DFT results

## reaction W((CH3)3CN)2(N(CH3)2)2(g) + 12 HCOOH(g) → W(s) + 24 CO(g) + 27 H2(g) + 2 N2(g)
rev-vdW-DF2 results
remark: this method missed its lab check, putting depositions too far uphill
electronic reaction energy: 35.69 eV
reaction free energy with each gas at 1 bar (200 °C): 2.95 eV
reaction free energy with each gas at 1 bar (300 °C): -2.46 eV
reaction free energy with each gas at 1 bar (400 °C): -7.91 eV

## the reaction ScCp3(g) + 9/2 SiH2I2(g) → ScSi(s) + 7/2 SiI2(g) + 15/2 C2H2(g) + 9/2 H2(g) + 2 I(g)
rev-vdW-DF2 results
remark: this method missed its lab check, putting depositions too far uphill
electronic reaction energy: 25.11 eV
reaction free energy with each gas at 1 bar (200 °C): 15.65 eV
reaction free energy with each gas at 1 bar (300 °C): 13.88 eV
reaction free energy with each gas at 1 bar (400 °C): 12.10 eV

## reaction Ni(dmap)2(g) → Ni(s) + 3 C(s) + CO2(g) + N2(g) + 6 CH4(g), dmap: 1-dimethylamino-2-propoxide
r2SCAN+rVV10//rev-vdW-DF2 results
remark: this method missed its lab check, putting depositions too far uphill
electronic reaction energy: -3.03 eV
reaction free energy with each gas at 1 bar (200 °C): -8.68 eV
reaction free energy with each gas at 1 bar (300 °C): -9.73 eV
reaction free energy with each gas at 1 bar (400 °C): -10.75 eV

## reaction 5 TiI4(g) + 29/3 SiH3CH3(g) → Ti5Si3(s) + 20/3 SiI3CH3(g) + 13 H2(g) + 3 CH4(g)
rev-vdW-DF2 results
remark: this method missed its lab check, putting depositions too far uphill
electronic reaction energy: 0.23 eV
reaction free energy with each gas at 1 bar (200 °C): -3.29 eV
reaction free energy with each gas at 1 bar (300 °C): -3.95 eV
reaction free energy with each gas at 1 bar (400 °C): -4.66 eV

## reaction Al(CH3)3(g) + 1/3 [CuCl]3(g) → Cu(s) + Al(CH3)2Cl(g) + CH3(g)
rev-vdW-DF2 results
remark: this method missed its lab check, putting depositions too far uphill
electronic reaction energy: 0.36 eV
reaction free energy with each gas at 1 bar (200 °C): -0.12 eV
reaction free energy with each gas at 1 bar (300 °C): -0.21 eV
reaction free energy with each gas at 1 bar (400 °C): -0.30 eV

## reaction Ir(hfac)(CO)2(g) + 3 CH3OH(g) → Ir(s) + 3/2 C2H2(g) + 7 CO(g) + 2 H2(g) + 6 HF(g), hfac: hexafluoroacetylacetonate
optB88-vdW//rev-vdW-DF2 results
remark: this method missed its lab check, putting depositions too far uphill
electronic reaction energy: 8.01 eV
reaction free energy with each gas at 1 bar (200 °C): -2.05 eV
reaction free energy with each gas at 1 bar (300 °C): -3.88 eV
reaction free energy with each gas at 1 bar (400 °C): -5.72 eV

## reaction Rh(MeCp)(chd)(g) + 12 H2O(g) → Rh(s) + C6H6(g) + 6 CO2(g) + 33/2 H2(g), chd: 1,3-cyclohexadiene
r2SCAN+rVV10//rev-vdW-DF2 results
remark: this method missed its lab check, putting depositions too far uphill
electronic reaction energy: 6.54 eV
reaction free energy with each gas at 1 bar (200 °C): -1.87 eV
reaction free energy with each gas at 1 bar (300 °C): -3.01 eV
reaction free energy with each gas at 1 bar (400 °C): -4.19 eV

## reaction TiCl4(g) + 11/2 SiH4(g) → TiSi2(s) + 1/2 SiCl2(g) + 3 SiH3Cl(g) + 13/2 H2(g)
r2SCAN+rVV10//rev-vdW-DF2 results
remark: this method missed its lab check, putting depositions too far uphill
electronic reaction energy: 0.68 eV
reaction free energy with each gas at 1 bar (200 °C): -1.34 eV
reaction free energy with each gas at 1 bar (300 °C): -1.72 eV
reaction free energy with each gas at 1 bar (400 °C): -2.12 eV

## reaction ZrCpCl3(g) + 3 SiH2I2(g) → ZrSi2(s) + CpH(g) + SiI4(g) + 3 HCl(g) + 2 HI(g)
r2SCAN+rVV10//rev-vdW-DF2 results
remark: this method missed its lab check, putting depositions too far uphill
electronic reaction energy: 5.04 eV
reaction free energy with each gas at 1 bar (200 °C): 3.39 eV
reaction free energy with each gas at 1 bar (300 °C): 3.07 eV
reaction free energy with each gas at 1 bar (400 °C): 2.75 eV